First-principles data

B3LYP-D4/C-PCM with 12 explicit outer waters predicts that [Ru(H2PO4)3(H2O)3] in water (octahedral, doublet, ligand bound by 3 phosphoryl O, protonated at phosphoryl O ×6; ligand, in any protonation state: phosphate) has an average Ru–O(phosphoryl) bond length of 2.036 Å, an average Ru–Ow bond distance of 2.082 Å, a number of solute–outer water hydrogen bonds with the solute as donor of 6 and a number of H-bonds accepted by the solute from the outer waters of 7.